Calculated properties

crystal & case & theory & remark & result \\
\hline
free-standing (110) slab of tetragonal (P42/nmc) HfO$_2$ with 8 cation layers & 2 oxygen per 26 Å² of each face exchanged for 2 fluorine apiece, indices for lattice parameters 3.6, 3.6 and 5.2 Å & r2SCAN+rVV10 & not checked against measurements; it may have no barrier to the lower form; only metastable & average Bader charge on the cations of cation plane 7, counting from the surface of higher vacuum energy 2.67 e; average Bader charge on the cations of cation plane 8, counting from the surface of higher vacuum energy 2.76 e \\
a free-standing (011) film of 8 cation layers cut from polar orthorhombic (Pca21) Hf0.5Zr0.5O2 & polar axis c, Hf and Zr in alternate planes, with 1 HCl taken up on each face per 37 Å² cell & r2SCAN+rVV10 & not checked against measurements; it may have no barrier to the lower form; only metastable & mean cation Bader charge Q$_B$ in cation layer 7 from the positively polarised surface 2.66 e; mean cation Bader charge Q$_B$ in cation layer 8 from the positively polarised surface 2.63 e \\
vacuum-separated ZrO$_2$ (001) slab containing 8 cation planes and constructed from the non-centrosymmetric orthorhombic structure (space group Pca2_1) & P along c, adsorption of 1 OH⁻ on the P+ surface and 1 H⁺ on the P− surface per 27 Å² & r2SCAN+rVV10 & not checked against measurements & mean cation Bader charge Q$_B$ in cation layer 7 from the positively polarised surface 2.68 e; mean cation Bader charge Q$_B$ in cation layer 8 from the positively polarised surface 2.63 e \\